First-principles data

a Si dangling bond (backed by two Si and one O) near the interface of Al2O3 on Si(001), 0.6 Å into the Si from interface 2, the lower (001) face of Si against Al2O3, total charge +1, reaction: Si-H + H on an anion → bare Si + H2 / HISS (remark: one path at one site in one model; the reactants have a lower arrangement; the same calculation in HSE06 missed its lab check) / energy of the initial state relative to the neutral dangling bond alone, H2 in the gas and a hole at the valence edge of Si -0.60 eV
a Si dangling bond (backed by two O and one Si) near the interface of SiO2 on Si(110), 1.4 Å into the amorphous SiO2 from interface 1, total charge +1, reaction: Si-H + H in a bond of the channel → bare Si + H2 / HSE06 (remark: one path at one site in one model; this method missed its lab check) / energy of the initial state relative to the neutral dangling bond alone, H2 in the gas and a hole at the valence edge of Si -0.87 eV / energy of the transition state relative to the neutral dangling bond alone, H2 in the gas and a hole at the valence edge of Si 0.58 eV / energy of the final state relative to the neutral dangling bond alone, H2 in the gas and a hole at the valence edge of Si -0.66 eV
a Si dangling bond (backed by two Si and one O) near the interface of HfO2/SiO2 on Si(001), 0.6 Å into the Si from interface 1, the upper (001) face of Si against SiO2, total charge +1, reaction: Si-H + H on an anion → bare Si + H2 / HSE06 (remark: one path at one site in one model; this method missed its lab check) / energy of the initial state relative to the neutral dangling bond alone, H2 in the gas and a hole at the valence edge of Si -0.43 eV / energy of the transition state relative to the neutral dangling bond alone, H2 in the gas and a hole at the valence edge of Si -0.15 eV / energy of the final state relative to the neutral dangling bond alone, H2 in the gas and a hole at the valence edge of Si -0.34 eV
Si dangling bond with two Si and one O back bonds near the Si(001)/HfO₂ interface, 0.6 Å into the Si from interface 2, the lower (001) face of Si against HfO2, total charge +1, reaction: Si-H + H on an anion → bare Si + H2 / r2SCAN (remark: one path at one site in one model; the reactants have a lower arrangement; the same calculation in HSE06 missed its lab check) / energy of the initial state relative to the neutral dangling bond alone, H2 in the gas and a hole at the valence edge of Si -1.49 eV